According to DFT-r2SCAN, cooperite (platinum monosulfide) (calculated at 300 K) has a cubic anharmonic force as a percentage of the harmonic force at classical thermal displacements of 13, a % of heat-carrying phonon scattering from 4ph processes of 9 and a percentage contribution of tunneling to thermal conductivity of 0.00.
At the DFT-r2SCAN level, Al(TeO3)F in P21/c (at 300 K) shows a cubic anharmonic force as a percentage of the harmonic force at classical thermal displacements of 13, a % of heat-carrying phonon scattering from 4ph processes of 3 and a percentage contribution of tunneling to thermal conductivity of 5.
At the DFT-r2SCAN level, Tb3Au3Sb4 in I-43d (at 600 K) shows a cubic anharmonic force as a percentage of the harmonic force at classical thermal displacements of 28, a % of heat-carrying phonon scattering from 4ph processes of 9 and a percentage contribution of tunneling to thermal conductivity of 18.
At the r2SCAN+rVV10 level, SrHgGeSe₄ in Ama2 (calculated at 300 K) shows a cubic anharmonic force as a percentage of the harmonic force at classical thermal displacements of 21, a % of heat-carrying phonon scattering from 4ph processes of 24 and a percentage contribution of tunneling to thermal conductivity of 28.
At the DFT-r2SCAN level, Sr2Bi2O2Se3 in C2/m (at 300 K) shows a cubic anharmonic force as a percentage of the harmonic force at classical thermal displacements of 20, a % of heat-carrying phonon scattering from 4ph processes of 13 and a percentage contribution of tunneling to thermal conductivity of 13.
At the DFT-r2SCAN level, NaInSi₂O₆ in C2/c (calculated at 300 K) shows a cubic anharmonic force as a percentage of the harmonic force at classical thermal displacements of 14, a % of heat-carrying phonon scattering from 4ph processes of 14 and a percentage contribution of tunneling to thermal conductivity of 11.
According to r2SCAN+rVV10, Ta₂PdSe₂S₄ in C2/m (calculated at 300 K) has a cubic anharmonic force as a percentage of the harmonic force at classical thermal displacements of 16, a % of heat-carrying phonon scattering from 4ph processes of 6 and a percentage contribution of tunneling to thermal conductivity of 1.
According to DFT-r2SCAN, Li₄Ca₂MgSi₂N₆ in C2/m (calculated at 300 K) has a cubic anharmonic force as a percentage of the harmonic force at classical thermal displacements of 15, a % of heat-carrying phonon scattering from 4ph processes of 7 and a percentage contribution of tunneling to thermal conductivity of 7.
According to r2SCAN+rVV10, MnZrSe₃ in P2₁/m (calculated at 300 K) has a cubic anharmonic force as a percentage of the harmonic force at classical thermal displacements of 20, a % of heat-carrying phonon scattering from 4ph processes of 13 and a percentage contribution of tunneling to thermal conductivity of 11.
According to DFT-r2SCAN, BaErCuS₃ in Cmcm (calculated at 300 K) has a cubic anharmonic force as a percentage of the harmonic force at classical thermal displacements of 19, a % of heat-carrying phonon scattering from 4ph processes of 16 and a percentage contribution of tunneling to thermal conductivity of 5.
According to r2SCAN+U, HfV₂F₈ in C2/m (calculated at 600 K) has a cubic anharmonic force as a percentage of the harmonic force at classical thermal displacements of 29, a % of heat-carrying phonon scattering from 4ph processes of 22 and a percentage contribution of tunneling to thermal conductivity of 22.
At the DFT-r2SCAN level, HfCoAs in F4̄3m (calculated at 600 K) shows a cubic anharmonic force as a percentage of the harmonic force at classical thermal displacements of 16, a % of heat-carrying phonon scattering from 4ph processes of 8 and a percentage contribution of tunneling to thermal conductivity of 1.
At the r2SCAN+rVV10 level, ZnGa2TeSe3 in P1 (at 300 K) shows a cubic anharmonic force as a percentage of the harmonic force at classical thermal displacements of 18, a % of heat-carrying phonon scattering from 4ph processes of 8 and a percentage contribution of tunneling to thermal conductivity of 1.
At the DFT-r2SCAN level, Cu₃VSe₂S₂ in Cmm2 (calculated at 600 K) shows a cubic anharmonic force as a percentage of the harmonic force at classical thermal displacements of 28, a % of heat-carrying phonon scattering from 4ph processes of 22 and a percentage contribution of tunneling to thermal conductivity of 2.
According to DFT-r2SCAN, SrCa₃Si₂ in Pmc2₁ (calculated at 600 K) has a cubic anharmonic force as a percentage of the harmonic force at classical thermal displacements of 24, a % of heat-carrying phonon scattering from 4ph processes of 16 and a percentage contribution of tunneling to thermal conductivity of 30.
According to DFT-r2SCAN, Mg₂AsN₃ in Cmc2₁ (calculated at 600 K) has a cubic anharmonic force as a percentage of the harmonic force at classical thermal displacements of 20, a % of heat-carrying phonon scattering from 4ph processes of 5 and a percentage contribution of tunneling to thermal conductivity of 3.
At the DFT-r2SCAN level, AgZnGaF₆ in P3̄1c (calculated at 300 K) shows a cubic anharmonic force as a percentage of the harmonic force at classical thermal displacements of 21, a % of heat-carrying phonon scattering from 4ph processes of 17 and a percentage contribution of tunneling to thermal conductivity of 23.
At the DFT-r2SCAN level, Ge(SeO₃)₂ in P2₁/c (calculated at 300 K) shows a cubic anharmonic force as a percentage of the harmonic force at classical thermal displacements of 14, a % of heat-carrying phonon scattering from 4ph processes of 6 and a percentage contribution of tunneling to thermal conductivity of 2.
According to DFT-r2SCAN, luzonite-type Ga₃AlAs₄ (calculated at 600 K) has a cubic anharmonic force as a percentage of the harmonic force at classical thermal displacements of 22, a % of heat-carrying phonon scattering from 4ph processes of 18 and a percentage contribution of tunneling to thermal conductivity of 1.
At the r2SCAN+U level, YCoTeO₆ in P3̄1c (calculated at 300 K) shows a cubic anharmonic force as a percentage of the harmonic force at classical thermal displacements of 12, a % of heat-carrying phonon scattering from 4ph processes of 3 and a percentage contribution of tunneling to thermal conductivity of 2.
At the DFT-r2SCAN level, cubic dicalcium silicide (calculated at 600 K) shows a cubic anharmonic force as a percentage of the harmonic force at classical thermal displacements of 26, a % of heat-carrying phonon scattering from 4ph processes of 10 and a percentage contribution of tunneling to thermal conductivity of 5.
At the DFT-r2SCAN level, BaCrTeO₆ in C2 (calculated at 300 K) shows a cubic anharmonic force as a percentage of the harmonic force at classical thermal displacements of 14, a % of heat-carrying phonon scattering from 4ph processes of 5 and a percentage contribution of tunneling to thermal conductivity of 8.
According to DFT-r2SCAN, SrZrSi₂O₇ in C2 (calculated at 600 K) has a cubic anharmonic force as a percentage of the harmonic force at classical thermal displacements of 19, a % of heat-carrying phonon scattering from 4ph processes of 22 and a percentage contribution of tunneling to thermal conductivity of 28.
At the DFT-r2SCAN level, Ca₄Bi₂O₉ in P3̄c1 (calculated at 300 K) shows a cubic anharmonic force as a percentage of the harmonic force at classical thermal displacements of 17, a % of heat-carrying phonon scattering from 4ph processes of 3 and a percentage contribution of tunneling to thermal conductivity of 7.